Computed values

[LAK on r²SCAN geometries] amorphous InGaZnO₄ (a-InGaZnO₄), H atom (of a hydroxyl; nearest O at 0.977 and 2.22 Å; its O has In at 2.23 Å (which has 5 O), In at 2.31 Å (6 O), In at 2.34 Å (3 O)) at interstitial H (charge -1; as a hydroxyl; nearest metals In at 2.5 Å, In at 2.5 Å, In at 2.6 Å, Zn at 2.9 Å and Ga at 3.1 Å) (remark: such values missed their lab check, which had only other elements; a learned potential made the glass; metals trap two of the electrons, and in HSE06 such forms are almost never as stable as charge +1; includes a lasting rearrangement of the glass): ²H quadrupolar coupling constant (C_Q) = 0.264 MHz, EFG asymmetry parameter η = 0.01